Computed values

Within hybrid DFT (HSE06), KH2N [Cm] is found to have a calculated smallest direct gap of 3.349 eV.
BiTeS2 [C2, #5] was studied in evGW@r2SCAN, where its calculated smallest direct gap equals 1.289 eV.
Within hybrid DFT (HSE06), InAlY2O6 [Cm, #8] ((100) biaxial strain, ε = -3%) is found to have a calculated smallest direct gap of 4.621 eV, an E_strain of 21.43 meV per atom and an average in-plane stress (σ_xx + σ_yy)/2 (tensile > 0) of -9.238 GPa.
Within PBE0, AlGaIn3N5 [Cm, #8] is found to have a calculated smallest direct gap of 2.167 eV.